First-principles data

| formula | theory | remark | ZPE-uncorrected reaction energy (electronic energies only) [eV] | reaction free energy at 200 °C with each gas at 1 bar [eV] | reaction free energy at 300 °C with each gas at 1 bar [eV] | reaction free energy at 400 °C with each gas at 1 bar [eV] |
|---|---|---|---|---|---|---|
| the reaction 3 [AlCl3]2(g) + 1/2 [ScBr3]2(g) + 6 H2(g) → Al3Sc(s) + 3 AlBrCl2(g) + 12 HCl(g) | RPBE//rev-vdW-DF2 | this method missed its lab check, putting depositions too far uphill | 14.84 | 10.67 | 9.83 | 9.01 |